First-principles data

Calculations on SrLaPt2As2 (P-3m1) with PBEsol+SOC yield a plasma energy (a) of 4.2 eV and a plasma energy (c) of 0.77 eV.
With r2SCAN meta-GGA, we obtain for Ho2AlSi2 (Immm) a plasma energy of 4.1 eV, a root mean square Fermi speed of 0.53 ×10⁶ m/s, a states of both spins at Fermi level of 0.45 per eV per atom, an electron phonon coupling lambda of 0.38, a transport electron phonon coupling of 0.38 and a phonon energy below which half of the transport coupling lies of 23 meV.
With PBEsol+SOC, we obtain for CuIrMg4 (I422, #97) a plasma energy of 2.5 eV, a root mean square Fermi speed of 0.46 ×10⁶ m/s, a coupling weighted logarithmic mean phonon energy of 15 meV, a coupling weighted root mean square phonon energy of 21 meV, a lambda times mean square phonon energy of 52 meV² and a phonon energy below which half of lambda lies of 17 meV.
Calculations on Ir2Mg4GeSi (P-6m2, #187) with r2SCAN meta-GGA yield a plasma energy of 5.1 eV, a root mean square Fermi speed of 0.90 ×10⁶ m/s, a states of both spins at Fermi level of 0.21 per eV per atom, an electron phonon coupling lambda of 0.24, a transport electron phonon coupling of 0.26 and a phonon energy below which half of the transport coupling lies of 15 meV.
With PBEsol+SOC, we obtain for SnGa5Ba5 (P-6m2, #187) a plasma energy (a) of 2.6 eV and a plasma energy (c) of 2.2 eV.
With PBEsol+SOC, we obtain for Sn3Pd2NiLa3 (P-62m, #189) a plasma energy of 2.0 eV, a root mean square Fermi speed of 0.37 ×10⁶ m/s, a states of both spins at Fermi level of 0.24 per eV per atom, an electron phonon coupling lambda of 0.14, a transport electron phonon coupling of 0.14 and a phonon energy below which half of the transport coupling lies of 12 meV.
With r2SCAN meta-GGA, we obtain for Al2Pd5Y (I4/mmm, #139) a plasma energy (a) of 4.4 eV and a plasma energy (c) of 3.2 eV.
With r2SCAN meta-GGA, we obtain for Ga2Y2Te (R-3m, #166) a plasma energy of 2.4 eV, a root mean square Fermi speed of 0.59 ×10⁶ m/s, a coupling weighted logarithmic mean phonon energy of 17 meV, a coupling weighted root mean square phonon energy of 18 meV, a lambda times mean square phonon energy of 42 meV² and a phonon energy below which half of lambda lies of 19 meV.
With PBEsol+SOC, we obtain for YTe3 (Cmcm) a plasma energy of 5.7 eV, a root mean square Fermi speed of 1.20 ×10⁶ m/s, a coupling weighted logarithmic mean phonon energy of 12 meV, a coupling weighted root mean square phonon energy of 13 meV, a lambda times mean square phonon energy of 58 meV² and a phonon energy below which half of lambda lies of 12 meV.
With r2SCAN meta-GGA, we obtain for MoAs2 (C2/m, #12) a plasma energy of 2.8 eV, a root mean square Fermi speed of 0.40 ×10⁶ m/s, a states of both spins at Fermi level of 0.31 per eV per atom, an electron phonon coupling lambda of 0.44, a transport electron phonon coupling of 0.43 and a phonon energy below which half of the transport coupling lies of 19 meV.
With r2SCAN meta-GGA, we obtain for In2Ti2N (R-3m, #166) a plasma energy of 3.8 eV, a root mean square Fermi speed of 0.40 ×10⁶ m/s, a coupling weighted logarithmic mean phonon energy of 23 meV, a coupling weighted root mean square phonon energy of 30 meV, a lambda times mean square phonon energy of 510 meV² and a phonon energy below which half of lambda lies of 27 meV.
With r2SCAN meta-GGA, we obtain for Al4GaAu3La2 (P-4m2, #115) a plasma energy of 4.8 eV, a root mean square Fermi speed of 0.72 ×10⁶ m/s, a coupling weighted logarithmic mean phonon energy of 12 meV, a coupling weighted root mean square phonon energy of 18 meV, a lambda times mean square phonon energy of 120 meV² and a phonon energy below which half of lambda lies of 11 meV.
With r2SCAN meta-GGA, we obtain for Rh4SrAs2 (P42/mnm, #136) a plasma energy of 3.9 eV, a root mean square Fermi speed of 0.43 ×10⁶ m/s, a coupling weighted logarithmic mean phonon energy of 16 meV, a coupling weighted root mean square phonon energy of 18 meV, a lambda times mean square phonon energy of 110 meV² and a phonon energy below which half of lambda lies of 17 meV.
Calculations on Al2Rh3Ta (P4/mmm, #123) with PBEsol+SOC yield a plasma energy (a) of 5.3 eV and a plasma energy (c) of 5.2 eV.
Calculations on PdSrSi (P213, #198) with r2SCAN meta-GGA yield a plasma energy of 2.6 eV, a root mean square Fermi speed of 0.54 ×10⁶ m/s, a coupling weighted logarithmic mean phonon energy of 16 meV, a coupling weighted root mean square phonon energy of 23 meV, a lambda times mean square phonon energy of 88 meV² and a phonon energy below which half of lambda lies of 16 meV.
With PBEsol+SOC, we obtain for Al2Pt3Sr (P6/mmm, #191) a plasma energy of 5.0 eV, a root mean square Fermi speed of 0.82 ×10⁶ m/s, a coupling weighted logarithmic mean phonon energy of 12 meV, a coupling weighted root mean square phonon energy of 19 meV, a lambda times mean square phonon energy of 90 meV² and a phonon energy below which half of lambda lies of 10 meV.